compound	symmetry	method	remark	surface energy σ [J/m²]
Mg$_{4}$Sb$_{2}$O$_{9}$(11$\bar{2}$2) slab	P$\bar{3}$c1	r²SCAN+rVV10	-	2.16
Ag$_{2}$SnSe$_{3}$(11$\bar{1}$) slab	Cc	r²SCAN+rVV10	perhaps lowered by a distortion	0.44
Hf$_{3}$Se$_{2}$(001) slab	I4/mmm	r²SCAN+D4	-	0.18
D022 VAl$_{3}$(110) slab	-	DFT-r2SCAN	-	1.97